Simulation summary

With DFT-LDA, we obtain for cubic CoGeIrMn (F4̄3m) (under 9 GPa pressure) an electronic density of states near the Fermi level (within about 0.2 eV) of 0.523 states/eV per atom, an average electron speed at the Fermi level of 3.339 10⁵ m/s, a spin polarisation in the vicinity of the Fermi level of -2.72 % and a largest local spin magnetic moment μ_spin of 3.157 μ_B. Calculations on Cs2InGaH4 (Amm2) with DFT (PBEsol) yield a lowest optical-branch frequency at the BZ center (negative for an imaginary mode) of 49.95 cm^-1.